Simulation summary

r2SCAN molecular dynamics run on β-Si₃N₄(0001) surface with 6.0 NH₂/nm² and 6.0 NH/nm², one impact of a neutral 50 eV Ar atom, θi = 0°, aimed at a spot 0.1 Å from the highest-lying Si atom, trajectory line 0.52 Å from H lying 0.9 Å above the top and 0.98 Å from N lying at the top, T = 0 K, depth counted down from the host's highest atom, negative above it (remark: one trajectory, not a mean) finished: total kinetic energy of the slab atoms after 29.3 fs = 15.76 eV, total kinetic energy of the slab atoms after 31.8 fs = 16.38 eV, total kinetic energy of the slab atoms after 60 fs = 17.57 eV, total kinetic energy of the slab atoms after 93.5 fs = 16.73 eV, total kinetic energy of the slab atoms after 124.1 fs = 16.74 eV, total kinetic energy of the slab atoms after 155.5 fs = 14.76 eV
r2SCAN molecular dynamics run on TMS-capped α-cristobalite SiO₂(101) with 2.4 nm⁻² OSi(CH3)3 and 2.4 nm⁻² OH, one impact of a neutral 50 eV Ar atom, incident along the normal, on a line that passes 1.79 Å from H 0.4 Å above the top and 1.19 Å from H 0.1 Å below the top, slab at 0 K, depths below the host's highest atom, negative above it (remark: one trajectory, not a mean) finished: total kinetic energy of the slab atoms after 423 fs = 6.54 eV
r2SCAN molecular dynamics run on bare W(100), one impact of a neutral 25 eV He atom, incident along the normal, on a line that passes 0.90 Å from W at the top and 1.31 Å from W 1.5 Å below the top, slab at 0 K, depths below the host's highest atom, negative above it (remark: one trajectory, not a mean) finished: total kinetic energy of the slab atoms after 12.7 fs = 0.60 eV, total kinetic energy of the slab atoms after 15.1 fs = 0.75 eV, total kinetic energy of the slab atoms after 40.7 fs = 3.82 eV, total kinetic energy of the slab atoms after 47.9 fs = 5.16 eV, total kinetic energy of the slab atoms after 96.4 fs = 4.81 eV, total kinetic energy of the slab atoms after 191.6 fs = 7.36 eV
r2SCAN molecular dynamics run on hydroxylated (0001) surface of α-Al₂O₃, with 15.3 nm⁻² bridging OH, one impact of a neutral 25 eV Ar atom, incident normal to the surface, aimed at a point 0.1 Å from the highest Al atom, on a line 1.63 Å from H 0.8 Å above the top and 1.67 Å from H 0.8 Å above the top, slab at 0 K, depths below the host's highest atom, with negative values above it (remark: the total energy wasn't well conserved; one trajectory, not a mean) finished: total kinetic energy of the slab atoms after 1.2 fs = 0.00 eV, total kinetic energy of the slab atoms after 7.1 fs = 0.00 eV, total kinetic energy of the slab atoms after 13 fs = 0.02 eV, total kinetic energy of the slab atoms after 19 fs = 0.42 eV, total kinetic energy of the slab atoms after 27 fs = 4.44 eV, total kinetic energy of the slab atoms after 30 fs = 7.44 eV
r2SCAN molecular dynamics run on clean monoclinic HfO₂(1̄11) surface, one impact of a neutral 25 eV F atom, incidence along the surface normal, impact parameter 0.80 Å with respect to O at 1.2 Å depth and 1.59 Å with respect to Hf at 1.2 Å depth, surface temperature 0 K, depth counted downward from the top host atom (remark: one trajectory, not a mean) finished: total kinetic energy of the slab atoms after 0.6 fs = 0.00 eV, total kinetic energy of the slab atoms after 4.5 fs = 0.00 eV, total kinetic energy of the slab atoms after 8.4 fs = 0.02 eV, total kinetic energy of the slab atoms after 12.3 fs = 0.03 eV, total kinetic energy of the slab atoms after 16.3 fs = 0.35 eV, total kinetic energy of the slab atoms after 21.2 fs = 5.82 eV
r2SCAN molecular dynamics run on Mo(110), with half a layer of O in threefold hollows (2×1), one impact of a neutral 35 eV Ar atom, incident along the normal, aimed at a point 0.1 Å from the highest Mo atom, on a line that passes 1.77 Å from O 1.1 Å above the top and 1.78 Å from O 1.1 Å above the top, slab at 0 K, depths below the host's highest atom, negative above it (remark: one trajectory, not a mean) finished: total kinetic energy of the slab atoms after 33.9 fs = 19.95 eV, total kinetic energy of the slab atoms after 43.3 fs = 15.50 eV, total kinetic energy of the slab atoms after 52.4 fs = 11.95 eV, total kinetic energy of the slab atoms after 61.5 fs = 13.09 eV, total kinetic energy of the slab atoms after 79.6 fs = 9.65 eV, total kinetic energy of the slab atoms after 88.6 fs = 9.23 eV
r2SCAN molecular dynamics run on Si(100)-(2×1), with one Br on each dimer atom, one impact of a neutral 50 eV Ar atom, incident at 30° from the normal, on a line that passes 1.79 Å from Br 2.1 Å above the top and 1.40 Å from Si at the top, slab at 0 K, depths below the host's highest atom, negative above it (remark: one trajectory, not a mean) finished: total kinetic energy of the slab atoms after 460.1 fs = 9.23 eV
r2SCAN molecular dynamics run on TiN(100) surface without adsorbates, one impact of a neutral 5 eV H atom, normal incidence, on a line 1.08 Å from N at the top and 1.12 Å from Ti 0.2 Å below the top, slab at 0 K, depth measured down from the highest host atom, negative above it (remark: the total energy wasn't well conserved; one trajectory, not a mean; leaves out the loss to the electrons, which may be larger) finished: total kinetic energy of the slab atoms after 0.3 fs = 0.00 eV, total kinetic energy of the slab atoms after 2.2 fs = 0.01 eV, total kinetic energy of the slab atoms after 4.1 fs = 0.03 eV, total kinetic energy of the slab atoms after 6 fs = 0.06 eV, total kinetic energy of the slab atoms after 8.7 fs = 0.16 eV, total kinetic energy of the slab atoms after 11.2 fs = 0.43 eV
r2SCAN molecular dynamics run on single-layer WSe₂, one impact of a neutral 50 eV Ar atom, normal incidence, on a line 1.12 Å from Se at the top and 1.16 Å from W 1.7 Å below the top, slab at 0 K, depth measured down from the highest host atom, negative above it (remark: one trajectory, not a mean) finished: total kinetic energy of the slab atoms after 0.8 fs = 0.00 eV, total kinetic energy of the slab atoms after 5 fs = 0.00 eV, total kinetic energy of the slab atoms after 9.2 fs = 0.00 eV, total kinetic energy of the slab atoms after 13.5 fs = 0.05 eV, total kinetic energy of the slab atoms after 18.1 fs = 0.95 eV, total kinetic energy of the slab atoms after 20.2 fs = 2.63 eV
r2SCAN molecular dynamics run on bare Cu(111), one impact of a neutral 25 eV Xe atom, incident along the normal, on a line that passes 0.71 Å from Cu at the top and 1.90 Å from Cu at the top, slab at 0 K, depths below the host's highest atom, negative above it (remark: one trajectory, not a mean) finished: total kinetic energy of the slab atoms after 60 fs = 11.06 eV, total kinetic energy of the slab atoms after 100.9 fs = 9.99 eV, total kinetic energy of the slab atoms after 230.2 fs = 6.33 eV, total kinetic energy of the slab atoms after 334.4 fs = 7.06 eV, total kinetic energy of the slab atoms after 391.3 fs = 5.76 eV, total kinetic energy of the slab atoms after 478.9 fs = 4.22 eV